Computed values

(100) La2NBi surface in P4/nmm, #129, 9.5 Å film by HSE06 hybrid DFT -> VBM depth below vacuum 3.13 eV
AlCu in P21/m, (010) surface, 6.0 Å film by HSE06 hybrid DFT (remark: doubtful: it includes the strain energy of another functional's geometry) -> surface energy 1.30 J m⁻²
AlYO3 in Pnma, #62, Pd dopant on an Al site, 25% Pd by MVS -> net magnetic moment of the simulation cell (spin only) 1 μB, largest atomic spin magnetic moment 0.695 μB
Al2GaN3 in C2/m, #12, neutral antisite Ga on the Al sublattice (site 1 of 2), 48-atom cell, from the pure elements by r2SCAN meta-GGA (remark: doubtful: the cell isn't fully relaxed) -> formation energy 2.66 eV
Bi4Mg2SrBa in I4mm, #107, Pb dopant on a Bi site (site 2 of 3), 1 in 20 by HSE06 hybrid DFT (remark: doubtful: it includes the strain energy of another functional's geometry) -> substitution energy E_sub 1.17 eV
ZnTeMoO6 in P21212, Ta substituting for Mo, 1 in 4 by HSE06+D3(BJ) -> calculated largest E_g near the Fermi energy 2.525 eV, calculated E_LUMO − E_HOMO 0.924 eV, net magnetic moment of the simulation cell (spin only) 1 μB, largest atomic spin magnetic moment 0.203 μB
Ru2ZrBa3O9 in P63/mmc, #194 by BEEF-vdW -> density of electronic states g(E) within roughly 0.4 eV on either side of the Fermi level 0.486 states/eV per atom
(11-20) GaIn3PAs3 surface in P3m1, #156, 8.4 Å film by HISS (remark: doubtful: it includes the strain energy of another functional's geometry) -> surface energy 0.56 J m⁻²
(10-10) InPtTh surface in P-62m, #189, 19.5 Å film by r2SCAN meta-GGA -> mean distance to the closest neighbouring atom 2.896 Å, distance between the top and bottom atomic planes of the slab 18.16 Å, shortest interatomic distance d_min 2.758 Å
Fe2B in I4/mcm, #140, Pt dopant on a Fe site, 1 in 16 by r2SCAN meta-GGA (remark: doubtful: it includes the strain energy of another functional's geometry) -> substitution energy E_sub 0.24 eV
alpha-SnO in P4/nmm by DFT-LDA -> density of electronic states g(E) within roughly 0.4 eV on either side of the Fermi level 0.057 states/eV per atom
In3AuNi2Y3 in P31m, #157, Sc dopant on an Y site, 1 in 9 by SevenNet-l3i5 (machine-learned potential) -> substitution energy E_sub 0.29 eV